DFT results

When Sr6Rh2Ag (P-31m) is calculated with HSE06 (remark: doubtful: it includes the strain energy of another functional's geometry), the E_form is -0.21 eV/atom.
We ran MACE-MPA-0 (machine-learned potential) on monoclinic BaSr3Cu2O6 (C2) and found that its E_form is -2.16 eV/atom.
When tetragonal Sc3CoZn2 (P4/mmm) is calculated with r2SCAN, the E_form is -0.41 eV/atom.
When pseudobrookite Sc2TiO5 is calculated with SevenNet-l3i5+D3(BJ) (machine-learned potential), the E_form is -3.41 eV/atom.
When Ta3Nb4CN6 (I4mm) is calculated with r2SCAN, the E_form is -1.06 eV/atom.
When orthorhombic Ag6Au2Al (Immm) is calculated with AM05 (remark: doubtful: it includes the strain energy of another functional's geometry), the E_form is -0.09 eV/atom.
We ran r²SCAN+D3(BJ) on monoclinic La2Ag2O5 (C2/m) and found that its E_form is -2.14 eV/atom.
We ran PBEsol on tetragonal TiTaSi (P4/nmm) and found that its E_form is -0.63 eV/atom.
When hexagonal RbK2Bi (P-6m2) is calculated with r²SCAN+D4, the E_form is -0.48 eV/atom.
We ran r2SCAN on hexagonal MgYPd (P-62m) and found that its E_form is -0.70 eV/atom.
When tetragonal Ta2V2Cr3W5Mo4 (I-42m) is calculated with optPBE-vdW (remark: doubtful: it includes the strain energy of another functional's geometry), the E_form is -0.01 eV/atom.
When Ba2Ag (Pnma) is calculated with r2SCAN, the E_form is -0.18 eV/atom.
We ran MS1 on trigonal ordered NiSe0.5S1.5 (P-3m1) (remark: doubtful: it includes the strain energy of another functional's geometry) and found that its E_form is -0.24 eV/atom.
We ran PBEsol on orthorhombic Hf3Nb3B4 (Amm2) and found that its E_form is -0.61 eV/atom.
When rhombohedral Cu2RhI6 (R-3) is calculated with r²SCAN+SOC (remark: doubtful: it includes the strain energy of another functional's geometry), the E_form is -0.36 eV/atom.
We ran PBEsol on monoclinic SrCa2Mg3O6 (C2/m) and found that its E_form is -2.76 eV/atom.